Calculated properties

YRh4Al8 [I4/mmm]
functional: r2SCAN
resistivity–mean free path product along the worst axis: 19.5 ×10⁻¹⁶ Ω m²

MgRh3B2 [P6/mmm]
functional: r2SCAN
ħω_p: 4.40 eV
vF,rms: 7.39 ×10⁵ m/s
ρ·λ: 19.0 ×10⁻¹⁶ Ω m²
smallest principal plasma frequency: 4.11 eV
Drude plasma energy (maximum over directions): 4.94 eV
resistivity × MFP along the best axis: 15.7 ×10⁻¹⁶ Ω m²

PdAu4Zn5 [P4/mmm]
functional: r2SCAN
formation energy: -0.3 eV per atom

Ti4Nb4Rh [I4/mmm]
functional: r2SCAN
remark: elastically unstable
C11: 231 GPa
C12: 97.6 GPa
C13: 123 GPa
C33: 216 GPa
C44: 15.8 GPa
C66: -12.4 GPa

HfZrPt4Al2 [P-6m2]
functional: r2SCAN
ħω_p: 4.18 eV
vF,rms: 4.73 ×10⁵ m/s
ρ·λ: 15.2 ×10⁻¹⁶ Ω m²
smallest principal plasma frequency: 2.86 eV
Drude plasma energy (maximum over directions): 4.71 eV
resistivity × MFP along the best axis: 12.4 ×10⁻¹⁶ Ω m²

GdAuPb [F-43m]
functional: r2SCAN
ħω_p: 0.22 eV
vF,rms: 2.27 ×10⁵ m/s

cesium plutonyl chloride [C2/m]
functional: r2SCAN+rVV10
formation energy: -2.4 eV per atom

scandium(III) selenide [C2/m]
functional: r2SCAN
C44: 35.3 GPa
C55: 35.8 GPa
C66: 37.9 GPa
C15: -4.3 GPa
C25: 5.7 GPa
C35: 0.3 GPa

KLiCeBr5 [C2/c]
functional: r2SCAN+U
size of the Li NMR quadrupolar coupling CQ: 0.023 MHz
highest Li NQR frequency: 0.012 MHz

Na2Ni2B12O21 [C2/c]
functional: r2SCAN+U
energy offset ΔE to the next same-spin valence band: 0.03 eV

UWO5 [P2221]
functional: r2SCAN+U
hole eff. mass (c direction): 1.4 mₑ
effective hole mass parallel to b: 3.0 mₑ

LaCuW2O8 [P-1]
functional: r2SCAN
splitting of the top two valence bands: 0.04 eV